Computed values

PW91 run on CdZnSe2 in P3m1 finished: orientationally averaged effective hole mass (harmonic average) = 0.214 mₑ
PBE+D3(BJ) run on 3R-MoSe2, -0.75% biaxial strain in the (0001) plane finished: volume per atom = 19 A^3/atom
PET-MAD-S 1.6+D3(BJ) (machine-learned potential) run on Cd2Zn2Se2TeS in P3, No. 143 finished: bulk modulus = 55 GPa
DFT (PBEsol) run on CsCl-type HfRu, -3% biaxial strain in the (110) plane, other dimensions held finished: mean nearest-neighbour distance = 2.696 Å, shortest Ru–neighbor distance in the first coordination shell = 2.696 Å, distance from Ru to its farthest first-shell neighbor = 2.752 Å
rVV10 run on beta-MgCl2 in P-3m1, +1.5% biaxial strain in the (0001) plane, other dimensions held finished: calculated smallest valence-to-conduction band gap at the same k-point = 4.914 eV; vs experiment: unstrained MgCl2 (R-3m): band gap 9.2 eV
optB88-vdW run on Ga3As2Sb in C2221 (remark: doubtful: it includes the strain energy of another functional's geometry) finished: heat of formation = -0.3 eV atom⁻¹
PET-OMAD-S (machine-learned potential) run on InGa4P4Sb in R3m, No. 160, -0.5% uniaxial strain along [0001] finished: volume per atom = 23 A^3/atom
PET-OMat-S (machine-learned potential) run on W3Al in Pm-3n, No. 223 (remark: without LO-TO splitting) finished: highest Γ-point phonon frequency = 342 cm^-1
DFT (PBEsol) run on FeCo2Si6 in P-3m1, -1% uniaxial strain along [0001] finished: avg. transverse strain ε_T = 0.338 %
WC run on AgScSe2 in I41/amd finished: calculated smallest valence-to-conduction band gap at the same k-point = 1.036 eV
DFT (PBEsol) run on TiNb3Al2C2 in P-3m1, No. 164, -2% biaxial strain in the (0001) plane finished: D(E) averaged from about 0.4 eV below to about 0.4 eV above E_F = 0.349 states/eV per atom
RPBE run on Mg2ZnSi2 in P2/c (remark: doubtful: it includes the strain energy of another functional's geometry) finished: heat of formation = 0.1 eV atom⁻¹